Formula & Case & Method & Remark & Shortest bond from adsorbate C to surface Ta [Å] \\
\hline
benzene adsorbed on bare cubic TaN(100), distorted & molecular adsorption, coverage 0.65 nm⁻² & vdW-DF2 & the thin slab distorts; the surface is metastable, as it has a lower form & 2.37 \\